crystal & symmetry & method & DOS(E_F) [per eV per atom] \\
\hline
rhombohedral MoV8Hf3 & R3m & r²SCAN & 1.45 \\
YScNi4 & F-43m & r²SCAN & 0.50 \\
orthorhombic Ga3Ir2Ni3 & Cmmm & r²SCAN & 0.49 \\
monoclinic Fe2V6Ti & C2/m & r²SCAN & 0.78 \\
tetragonal PtRh2Nb3 & P4/mmm & r²SCAN & 0.79 \\
Zr6RuRh5 & Cmmm & r²SCAN & 0.83 \\
monoclinic AlNi4Si2 & P2_1/m & r²SCAN & 0.40 \\
cubic Ni5U & F-43m & r²SCAN & 0.60 \\
RhCu7 & Fm-3m & r²SCAN & 0.46 \\
rhombohedral Al6ZnPdBa2 & R-3m & r²SCAN & 0.29 \\
tetragonal Cu4LaAs3 & P4/mmm & r²SCAN & 0.35 \\
monoclinic ZrScLa2P4 & P2/m & r²SCAN & 0.23 \\
orthorhombic Fe5MoTi6 & Immm & r²SCAN & 0.56 \\
Ta6CN & P-31c & r²SCAN & 0.79 \\
tetragonal GaZn4Ag5 & P4/mmm & r²SCAN & 0.23 \\
cubic Co4Cu3O12 & Im-3 & r²SCAN+U & 0.57 \\
hexagonal Pd5Ba & P6/mmm & r²SCAN & 0.91 \\
tetragonal Ir5Sc2GeB2 & P4/mbm & r²SCAN & 0.24 \\
La2FePt3Si4 & P-4m2 & r²SCAN & 0.40 \\
CeRh6Ge4 & P-6m2 & r²SCAN & 0.57 \\
rhombohedral Mn3Y3S8 & R-3m & r²SCAN & 0.19 \\
trigonal Pd2LaSrSb2 & P-3m1 & r²SCAN+rVV10 & 0.26 \\
orthorhombic TlTb2 & Pmmn & r²SCAN & 0.45 \\
MAX-phase AuTi3C2 & - & r²SCAN & 0.56 \\